We ran GGA-PBEsol on IrNi5 (#12) and found that its N(E) within ~0.2 eV of EF is 1.745 states/eV per atom, its spin polarization P close to the Fermi level is -32.04 %, its G_Hill is 108.8 GPa, its E_VRH is 283.9 GPa, its maximum spin magnetic moment on a single atom is 0.586 μB and its polycrystalline Poisson's ratio ν (Hill average) is 0.305.
When cobalt on the niobium site in NbTe4 (#15) (1 in 6) is calculated with GGA-PBEsol, the length of lattice vector a is 9.184 Å, the b lattice parameter is 9.172 Å, the unit-cell parameter c is 6.825 Å, the average distance from the dopant site to its 8 nearest neighbors is 2.768 Å and the volumetric strain based on volume per atom is 0.361 %.